DFT results

- the reaction Al(Me-amd)Cl2* → AlCl2* + Me-amd* on Al-terminated θ-CuAl2(001), Me-amd: N,N'-dimethylacetamidinate: RPBE//rev-vdW-DF2 activation barrier relative to the adsorbed reactant 0.21 eV, TS energy vs. gas-phase reactant 0.08 eV
- bare (101)-oriented anatase TiO2 substrate, ordered monolayer of the carboxylic acid C7H6O2 (R-COOH → RCOO* + H*, R = phenyl, H* on a surface anion), 3.45 molecules per square nanometre, with 2 in the computational cell: optB88-vdW on rev-vdW-DF2 geometries (remark: not checked against measurements) ΔE_rxn per molecule (vs uncoated surface + gas, negative if favourable) -1.81 eV
- wurtzite AlN alloyed with Mg and Ti at 8.33% and 8.33% of the cation sites, respectively, (0001) film, in-plane biaxial strain -2%, a single quasi-random Al40Mg4Ti4N48 configuration: PBEsol (remark: the same calculation in HSE06 missed its lab check) computed E_gap (counting any defect levels) 2.05 eV
- CCN(a) → CN(a) + C(a), TaSi2(10-12), Si termination: r2SCAN+rVV10//rev-vdW-DF2 (remark: the same calculation in rev-vdW-DF2 missed its lab check; the surface itself rearranges) activation barrier relative to the adsorbed reactant 1.53 eV
- amorphous HfO2 surface with an OH density of 6.7 nm⁻², reaction O-H* + HfCp2Me2 → O-Hf(C5H5)Me2* + CpH (HfCp2Me2 = bis(cyclopentadienyl)dimethylhafnium) at a full inhibitor layer of (dimethylamino)trimethylsilane (bound by SiMe3(NMe2) + H* → SiC3H9* + C2H7N; 2.5 per nm²), 1.19 nm² surface unit cell, gas-phase pressure of 10 Pa: transition-state theory on optB88-vdW//r2SCAN+rVV10 (remark: not checked against measurements; from a constrained structure, not a true saddle; one patch of a glass that a learned potential made; with estimated vibrations) log10 of the net rate per site in s⁻¹ at 150 °C, for this reaction in the absence of competing ones -18.1, log10 of the net rate per site in s⁻¹ at 250 °C, for this reaction in the absence of competing ones -15.1, log10 of the net rate per site in s⁻¹ at 350 °C, for this reaction in the absence of competing ones -13.1
- 4H-SiC(11-20), otherwise H-terminated, reaction CH3* → CH2* + H* (decomposition of an adsorbed fragment; the group's H moves to a surface C atom that is bonded to its site) at two bonded surface atoms (Si-CH3 and bare C), periodic surface cell, 1.07 nm²: transition-state theory on RPBE//r2SCAN+rVV10 (remark: r2SCAN+rVV10 missed its lab check on barriers) common logarithm of the reaction rate constant over the barrier (s⁻¹) at T = 1100 °C 6.7, common logarithm of the reaction rate constant over the barrier (s⁻¹) at T = 1350 °C 7.7, common logarithm of the reaction rate constant over the barrier (s⁻¹) at T = 1600 °C 8.5
- fluorinated rutile-type SnO2(110) with 4.7 F/nm² in on-top sites and 4.7 F/nm² in bridge sites, surface Sn atom (bonded to 4 O and 2 F; 2.1 Å below the surface's top heavy atom; one of 6 alike): r2SCAN on r2SCAN+rVV10 geometries Q_Bader of Sn (ground state) 2.63 e, Bader charge on core-ionised Sn, counting the hole's positive charge 2.97 e
- a free-standing (112) film of 8 cation layers cut from tetragonal (P42/nmc) Hf0.5Zr0.5O2, indexed on a 3.6 × 3.6 × 5.2 Å cell, Hf and Zr in alternate planes, with 4 H2O taken up on each face per 37 Å² cell: r2SCAN+rVV10 (remark: not checked against measurements; it may have no barrier to the lower form; only metastable) avg. bond length of surface O (CN = 3) 2.09 Å, avg. Bader charge of surface O (CN = 3) -1.29 e, average bond length of surface OH bonded to 1 metal atom 2.17 Å, net Bader charge averaged over surface OH units each bonded to 1 metal ion -0.69 e, ⟨dM–OH⟩ for surface μ_3-OH 2.36 Å, avg. OH Bader charge (at the surface, bound to 3 cations) -0.71 e
- alpha-aluminum(III) oxide [R-3c], substitutional P on the Al site (P_Al): HSE06 shortest P–O bond length, q = +2 1.68 Å, off-center distance of the P dopant, charge state +2 0.11 Å, shortest P–O bond length, q = 0 1.71 Å, off-center distance of the P dopant, charge state 0 0.27 Å, shortest P–O bond length, q = -1 1.88 Å, off-center distance of the P dopant, charge state -1 0.63 Å
- gas-phase reaction [Sc(OEt)3]2 → 2 Sc(OEt)3: a collision-limit estimate on r2SCAN-D4//PBE0-D3(BJ) (remark: not checked against measurements) log10 of an upper bound on the high-pressure rate constant in s⁻¹ at 200 °C -5.6, log10 of an upper bound on the high-pressure rate constant in s⁻¹ at 300 °C -0.5, log10 of an upper bound on the high-pressure rate constant in s⁻¹ at 400 °C 3.0
- amorphous-phase AlOF, reaction Al(OCH3)2* + F* → Al vacancy + AlF(OCH3)2(g) at a top Al atom (originally bonded to 4 F and 2 O), restructured surface, 1.39 nm² supercell: RPBE//r2SCAN+rVV10 (remark: not checked against measurements; one site of one small amorphous model) etch product desorption energy 3.62 eV
- short-circuited TiN(111)/Hf0.5Zr0.5O2(001)/TiN(111) capacitor with a polar Pca2_1 film and Ti-terminated electrodes, abrupt monodomain MFM stack, ordered alloy of 8 cation layers, rs-TiN strained to the ferroelectric's lattice, P with respect to cubic fluorite: RPBE on r2SCAN+rVV10 geometries (remark: the same calculation in r2SCAN+rVV10 missed its lab check; includes any change in the interface's bonding) n-type SBH difference between polarization states (away from minus toward the electrode) 0.30 eV